When CuZnP2O7 in P1, #1 is calculated with GGA-PBEsol, the K_0 is 94 GPa.